Calculated properties

Crystal & Space group & System & Theory & Remark & Result \\
\hline
rutile TiO2 & P42/mnm & Mg on Ti's site next to interstitial H, charge 0, spin 1/2, about C1 symmetry, nucleus: O with 3 Ti at 1.93 to 1.98 Å, 2.69 Å from the atom with the most spin & HSE06 & this charge is never the stable one & PAW-sphere p spin population of the atom 0.019 electrons \\
W & Pm-3n & Cl trapped at a vacancy, the lowest of the inequivalent W sites, vacancies in equilibrium, under 1 bar each of HCl and H2, if no compound forms & r2SCAN & not checked against measurements & log10 of the chlorine solubility (atoms per host atom) at 100 °C -79.2; log10 of the chlorine solubility (atoms per host atom) at 400 °C -45.9; log10 of the chlorine solubility (atoms per host atom) at 800 °C -30.3 \\
fluorinated (001)-oriented m-HfO2 slab with 7.6 bridge-bonded F atoms per nm² & - & surface Hf atom (bonded to 4 O and 2 F, and to O of the adsorbate; 1.1 Å below the adsorbate-free surface's top heavy atom) beside intact adsorbed CO2, areal coverage of 0.95 per square nanometer & PBEsol ΔSCF on r2SCAN+rVV10 geometries & its lab check passed, but had no case like this; one of several forms of this termination; the surface is metastable, as it has a lower form; less sure for a transition metal in a compound & binding energy offset of the hafnium 4f7/2 photoemission peak from the substrate's own peak 0.24 eV \\
HCN adsorbed on Al/Ir-terminated IrAl(110) precovered with 15.6 Al per nm² & - & 1.02 nm² cell & rev-vdW-DF2 & this method missed its lab check on clean surfaces & binding energy to the surface (negative if bound) -1.71 eV; ΔΔE_ads vs. clean surface (positive = weaker binding) -0.46 eV \\
wurtzite GaN & P6_3mc & S_N-Mn_Ga pair, overall spin moment 3 μB when the defect charge is +2, 4 μB when it is +1 & r2SCAN & the pair isn't bound at some charges; such values missed their lab check & FWHM at 0 K of the luminescence from electron capture by a centre of charge +2 0.41 eV \\
SiO2 on (1-100)-oriented GaN & - & N atom (bonded to 1 Si at 1.78 Å and 3 Ga at 1.88 to 1.96 Å; 1.9 Å from the defect's centre; 0.9 Å into the GaN from the interface) at a Ga dangling bond (backed by three N) (charge +1; 1.0 Å into the GaN from the interface) in a stack & PBEsol ΔSCF on HSE06 geometries & atoms' shifts narrowly missed their lab check; one small model of the interface & N 1s core-level shift relative to the mean binding energy inside defect-free GaN 0.98 eV; N 1s core-level shift in the initial-state approximation, relative to the average for atoms inside the GaN in the absence of the defect 0.62 eV; core-hole screening term in the nitrogen 1s photoemission shift from the mean line inside the GaN before the defect is introduced 0.36 eV \\
single Co adatom on the Ru(0001) surface alloy with 25 at.% Cr in the outermost layer & - & - & transition-state theory on RPBE with PBEsol's prefactor & not checked against measurements; a lower route may have been missed; the added element's arrangement is assumed & k_hop per path along the easiest direction (T = 25 °C) 1.5e+06 s⁻¹; k_hop per path along the easiest direction (T = 100 °C) 2.8e+07 s⁻¹; k_hop per path along the easiest direction (T = 250 °C) 7.5e+08 s⁻¹; k_hop per path along the easiest direction (T = 400 °C) 4.7e+09 s⁻¹ \\
[La(C2H3O2)2(H2O)5]⁺(aq) & - & distorted capped square antiprismatic, singlet, ligand bound by 4 carboxyl O; ligand, in any protonation state: acetate & ωB97M-V/SMD//B3LYP-D4 with no outer waters & - & E(HOMO) -10.272 eV; LUMO energy level (E_LUMO, potentially a diffuse state) 0.384 eV; gas-to-solution transfer energy (continuum solvent model) -377.7 kJ/mol; electric dipole moment μ (centre-of-mass origin) 2.78 D \\
borosilicate glass with four B to 15 Si (modelled as Si30B8O72) & - & reaction Si-O + H2 → Si-H + H-O of one molecule with one Si-O bond, at one 1.63 Å bond picked as typical, with the attacked Si bonded to 4 O, and the leaving O to 2 Si at an angle of 124° to the bond, with the molecule beside it, before it reacts & r2SCAN+rVV10 & the glass is a bond-switching model & separation between the Si under attack and the departing O 1.63 Å; d(Si–H) between the attacked atom and the attacking atom from the molecule 5.29 Å; H···H distance (attacking atom of the molecule to transferred atom) 0.75 Å; d(O_leaving–H_transferred) 4.62 Å \\
reaction 2 MoOCl4(g) + 2 SiH3CH3(g) → MoSi2(s) + MoO2Cl2(g) + 3 Cl2(g) + 3 H2(g) + 2 CH3(g) & - & - & ωB97M(2) with measured sublimation enthalpies and rev-vdW-DF2's formation energy of the solid & the same calculation in ωB97M-V missed its lab check & ΔH_rxn(298 K) 7.89 eV \\
clean (001) surface of monoclinic ZrO2 & - & ordered monolayer of the alcohol C18H38O (R-OH → RO* + H*, R = octadecyl, H* on a surface anion), 3.73 molecules per square nanometre, with 1 in the computational cell & rev-vdW-DF2 & this kind of calculation missed its lab check & monolayer height, measured from the uncoated surface's highest atom to the molecules' highest atom with H omitted 15.4 Å \\
trigonal vanadium nitride V2N & P-31m & Sb_N, lowest-energy inequivalent site, rich limits bounded by the elemental phases or spontaneous vacancy formation, competing compounds not considered & PBEsol on r2SCAN geometries & not checked against measurements & heat of solution of bulk antimony at the V-rich limit 5.72 eV; heat of solution of bulk antimony at the N-rich limit 9.09 eV \\
an O vacancy with added 2 H near the interface of SiO2 on the polar faces of Al0.25Ga0.75N & - & 1.0 Å into the amorphous SiO2 from interface 1, the metal face, (0001), of Al0.25Ga0.75N against SiO2 & HSE06 & one site in one model; includes a wider rearrangement of the stack; the passivant doesn't stay bonded at the defect; not checked against measurements & binding energy (positive if bound) relative to 2 separate atoms of interstitial H 3.8 Å into the amorphous SiO2 (Fermi level at the VBM of Al0.25Ga0.75N) -2.15 eV \\
gaseous Fe(C15H19O)(C5H5) (C15H19O has SMILES c1c[cH-]c(OC2C3CC4CC(C3)CC2C4)c1) & - & from the P21/c crystal, 4 f.u. per primitive cell & rev-vdW-DF2 & - & permanent electric dipole moment (μ) 1.37 D; mean bond length ⟨d(Fe–C)⟩ 2.038 Å \\
Ni(iPr-amd)2* → Ni(CH3CH(CH2)NC(CH3)NCH(CH3)CH3)(iPr-amd)* + H* on Al/Ni-terminated NiAl(110) in the presence of 3.0 preadsorbed C2H5 per nm² & - & 1.64 nm² cell, iPr-amd: N,N'-diisopropylacetamidinate & harmonic transition-state theory on optB88-vdW//rev-vdW-DF2 & the same calculation in rev-vdW-DF2 missed its lab check on clean surfaces' barriers; the surface itself rearranges; may be too fast, as any rise to the separated fragments isn't counted & log10 k_fwd (s⁻¹) at 200 °C -2.7; log10 k_fwd (s⁻¹) at 300 °C 0.0; log10 k_fwd (s⁻¹) at 400 °C 1.9 \\
vapor-phase ligand metathesis of Ta(CH3)3Cl2 with GeH4 giving TaH(CH3)2Cl2 and GeH3CH3 & - & - & CCSD(T)//ωB97X-D3(BJ) & not checked against measurements; its basis overbinds saddles with such heavy atoms, so the barrier is probably too low & H(TS) − H(separated reactants) at 298 K on the singlet (S = 0) surface 133.6 kJ/mol \\